First-principles data

BeCd2S2Se in Imm2
functional: PBEsol
volume per atom: 21.9 Å³ per atom

Pb6STe5 in P-3m1
functional: LDA
volume per atom: 30.7 Å³ per atom

MgSnO3 in Pnma
functional: PBEsol
volume per atom: 11.0 Å³ per atom

Ag2ScInS4 in I-4
functional: HSE06
volume per atom: 24.7 Å³ per atom